{"formula": "tetragonal W₄Hf₅", "sg": "No. 139", "xc": "DFT-PBEsol", "atomic volume [Å^3/atom]": 18.5}